Computed values

When Co4MnFe3 (#229) is calculated with r²SCAN+rVV10, the electronic density of states near the Fermi level (within about 0.4 eV) is 0.230 states/eV per atom, the spin polarisation near the Fermi level is 27.03 % and the max. atomic spin moment ms is 3.344 μ_B.
We ran LDA on TaWMo2S8 (#156) (under biaxial strain of +1.5% in the (0001) plane) and found that its electronic density of states near the Fermi level (within about 0.4 eV) is 0.187 states/eV per atom.
When ordered TiS0.25Se1.75 (#156) is calculated with SOGGA11, the electronic density of states near the Fermi level (within about 0.4 eV) is 0.375 states/eV per atom.
We ran optB86b-vdW on Tl4SiGe3P4 (#8) and found that its electronic density of states near the Fermi level (within about 0.4 eV) is 0.066 states/eV per atom.
We ran r²SCAN on Au (Fm-3m) and found that its electronic density of states near the Fermi level (within about 0.4 eV) is 0.304 states/eV per atom, its shear modulus (VRH average) is 18.24 GPa, its polycrystalline Young's modulus (Hill) is 52.64 GPa, its C11 is 167.9 GPa, its C12 is 146.3 GPa and its C44 is 25.95 GPa. In the lab, it shows a shear modulus of 28.5 GPa (fcc), a Young's modulus of 78 GPa (fcc), a C11 of 186 GPa (fcc), a C12 of 163.1 GPa (fcc, 300 K) and a C44 of 42.4 GPa (cubic, 298 K).
We ran r²SCAN on HfTiTa8Mo2 (#2) and found that its electronic density of states near the Fermi level (within about 0.4 eV) is 1.147 states/eV per atom, its shear modulus (VRH average) is 61.96 GPa, its polycrystalline Young's modulus (Hill) is 167.5 GPa, its highest zone-center phonon frequency of the computed cell is 228.3 cm⁻¹, its energy relative to the composition-weighted average of TiTa4Mo and HfTa4Mo in their C2/m forms is 5.182 meV atom⁻¹ and its Poisson's ratio (Hill) is 0.352.
When Sr3CaNi4C4 (#121) is calculated with HSE, the electronic density of states near the Fermi level (within about 0.4 eV) is 0.324 states/eV per atom, the highest zone-center phonon frequency of the computed cell is 768.2 cm⁻¹ and the energy relative to the composition-weighted average of CaNiC and SrNiC in their P42/mmc forms is 4.313 meV atom⁻¹.
When FrRbSeS3 (#8) is calculated with r²SCAN (remark: doubtful: it relaxed to a cell whose proportions differ from the given one's by over 8%), the electronic density of states near the Fermi level (within about 0.4 eV) is 0.572 states/eV per atom and the highest zone-center phonon frequency of the computed cell is 556.7 cm⁻¹.
We ran GGA-PBEsol on CrAl3 (#139) and found that its electronic density of states near the Fermi level (within about 0.4 eV) is 0.464 states/eV per atom and its max. atomic spin moment ms is 1.798 μ_B.
When Fe6Sn3Si2Ge (Immm) is calculated with GGA-PBEsol, the electronic density of states near the Fermi level (within about 0.4 eV) is 0.757 states/eV per atom, the shear modulus (VRH average) is 30.26 GPa, the polycrystalline Young's modulus (Hill) is 86.20 GPa, the highest zone-center phonon frequency of the computed cell is 284.6 cm⁻¹, the energy relative to the composition-weighted average of Fe2SnGe and Fe2SnSi in their Fm-3m forms is 4.519 meV atom⁻¹ and the Poisson's ratio (Hill) is 0.424.
When ScGe (#11) is calculated with AM05, the electronic density of states near the Fermi level (within about 0.4 eV) is 0.511 states/eV per atom.
We ran LDA (VWN) on MgZrBi (P4/nmm) and found that its electronic density of states near the Fermi level (within about 0.4 eV) is 0.435 states/eV per atom.
When YCo4Sn (#65) is calculated with r²SCAN, the electronic density of states near the Fermi level (within about 0.4 eV) is 0.775 states/eV per atom, the spin polarisation near the Fermi level is -43.33 %, the highest zone-center phonon frequency of the computed cell is 295.4 cm⁻¹ and the max. atomic spin moment ms is 1.931 μ_B.
When Mo2Ru3RhSi2 (#107) is calculated with GGA-PBEsol, the electronic density of states near the Fermi level (within about 0.4 eV) is 0.504 states/eV per atom, the shear modulus (VRH average) is 152.6 GPa, the polycrystalline Young's modulus (Hill) is 390.0 GPa, the highest zone-center phonon frequency of the computed cell is 379.0 cm⁻¹, the Poisson's ratio (Hill) is 0.278 and the polycrystalline P-wave velocity is 6.969 km s⁻¹.
We ran GGA-PBEsol on Pt2AlGaGe2 (P-4m2) (remark: doubtful) and found that its electronic density of states near the Fermi level (within about 0.4 eV) is 0.349 states/eV per atom.
We ran LDA on RhIn2 (#140) and found that its electronic density of states near the Fermi level (within about 0.4 eV) is 0.482 states/eV per atom.